[DFT-r2SCAN] Fe5Pd6Cu [Immm]: ρλ along the worst axis = 15.5 ×10⁻¹⁶ Ω m², degree of spin polarization of the current = 77 %
[DFT-r2SCAN] Bi5Sb2O12 [C2/m]: ρλ along the worst axis = 241 ×10⁻¹⁶ Ω m²
[DFT-r2SCAN] TiAl3-type Pd3Tl [I4/mmm]: Fermi-level DOS including spin-orbit effects = 0.34 per eV per atom
[DFT-r2SCAN] ZrMnCoSi2 [I-4m2]: mean imaginary part of the interband dielectric function from 800 to 2500 nm = 24